Relaxed structures from a DFT study of the gas-phase ligand exchange TaH(CH3)3Cl + SiH4 → TaH2(CH3)3 + SiH3Cl

They can include metastable forms and fragments. Learned potentials proposed many of the starting structures.

The products' complex (3 C, 1 Cl, 14 H, 1 Si and 1 Ta atoms, singlet), relaxed in ωB97X-D3(BJ):
20
pbc="F F F"
Ta 0.034 0.194 0.065
C -1.766 1.321 -0.218
H -2.666 0.833 0.191
H -1.969 1.574 -1.271
H -1.597 2.265 0.339
C 0.265 0.158 2.194
H -0.537 -0.385 2.721
H 0.224 1.223 2.5
H 1.23 -0.259 2.528
C 1.572 1.54 -0.581
H 1.517 1.8 -1.65
H 2.594 1.183 -0.371
H 1.4 2.463 0.009
Cl -1.513 -3.436 -0.382
H 0.993 -0.732 -1.188
Si 0.029 -2.181 -1.077
H 1.245 -3.007 -0.844
H -0.19 -2.185 -2.548
H 0.194 -1.543 0.534
H -1.057 -0.827 -0.951
